## MgHfPt2Sb2 (space group I-42d), (110) surface, 11.1 Å film
GGA-PBEsol results
surface energy γ: 1.4 J m⁻²

## LaMn2GeSi (space group No. 107), (100) facet, t_film = 6.0 Å
SevenNet-0 (machine-learned potential) results
surface energy γ: 1.3 J m⁻²

## LaRhNiSnAs (space group No. 129), (100) facet, t_film = 6.4 Å
PET-OMat-S (machine-learned potential) results
remark: doubtful: the cell's symmetry or starting geometry may have kept it from a lower structure
surface energy γ: 0.9 J m⁻²

## MgPd2Cu (space group No. 225), (110) facet, t_film = 8.6 Å
GGA-PBEsol results
surface energy γ: 1.5 J m⁻²

## Mg5CdS6 (space group No. 12), (010) facet, t_film = 11.1 Å
r²SCAN+rVV10+SOC results
remark: doubtful: it includes the strain energy of another functional's geometry
surface energy γ: 1.1 J m⁻²

## BaAuZnGa2 (space group No. 119), (100) facet, t_film = 6.9 Å
PET-OMat-S (machine-learned potential) results
surface energy γ: 0.6 J m⁻²

## KPbBi (space group No. 186), (10-10) facet, t_film = 8.1 Å
r²SCAN results
surface energy γ: 0.5 J m⁻²

## YbB6 (space group No. 221), (110) facet, t_film = 5.8 Å
HSE results
remark: doubtful: it includes the strain energy of another functional's geometry
surface energy γ: 3.3 J m⁻²

## Sr2CuFeO3S (space group P4/nmm), (100) surface, 7.7 Å film
SevenNet-0 (machine-learned potential) results
surface energy γ: 0.7 J m⁻²

## Pr2BiO2 (space group No. 139), (100) facet, t_film = 5.9 Å
SevenNet-0 (machine-learned potential) results
surface energy γ: 0.7 J m⁻²

## Ca2LaZn2Ga2 (space group R-3m), (11-20) surface, 11.1 Å film
HSE results
remark: doubtful: it includes the strain energy of another functional's geometry
surface energy γ: 1.0 J m⁻²

## Ga5PAs3Sb (space group No. 44), (010) facet, t_film = 8.1 Å
GGA-PBEsol results
surface energy γ: 0.7 J m⁻²